hexagonal NiAl₆Si₂ [#189] | r2SCAN | reflectance (450 nm): 70 % | reflectance (550 nm): 67 % | reflectance (633 nm): 66 % | reflectance (650 nm): 66 %
triclinic NiInZrS₃ [#2] | HSE06 | calculated band gap: 0.76 eV
trigonal CoAlPaO₆ [#149] | r2SCAN+U | sizes of spin moments (with spin-orbit coupling, Co): 1.00 μB
MgIrSn [Pnma] | r2SCAN | states at Fermi level with spin-orbit coupling: 0.36 per eV per atom